Computed values

r²SCAN gives ScPbNaF6 (P-31c, No. 163) a ΔE(VB1–VB2) of 0.50 eV. r²SCAN gives TlFr2F3 (Cmcm, No. 63) a ΔE(VB1–VB2) of 1.08 eV. r²SCAN predicts that TiAg2I6O18 (R-3, No. 148) has a ΔE(VB1–VB2) of 0.00 eV. r²SCAN predicts that Rb3ScAs2O8 (P-3m1, No. 164) has a ΔE(VB1–VB2) of 0.00 eV. r2SCAN+rVV10 gives Cs2NaAlAs2 (Ibam) a ΔE(VB1–VB2) of 0.15 eV. r²SCAN predicts that UPa3Na3N8 (R-3m, No. 166) has a ΔE(VB1–VB2) of 0.00 eV. r²SCAN predicts that TiKHF6 (P1, No. 1) has a ΔE(VB1–VB2) of 0.25 eV. r2SCAN+rVV10 gives Ba3TeSe2 (Immm, No. 71) a ΔE(VB1–VB2) of 0.00 eV. r2SCAN+rVV10 gives In2SbP (Cm) a ΔE(VB1–VB2) of 0.20 eV. r²SCAN gives Cs4PoO5 (I4, No. 79) a ΔE(VB1–VB2) of 0.32 eV. r2SCAN+rVV10 gives C18H16BrFO2 (P1, No. 1) a ΔE(VB1–VB2) of 0.08 eV. r²SCAN gives PdBaO3 (P6_3/mmc, No. 194) a ΔE(VB1–VB2) of 0.00 eV.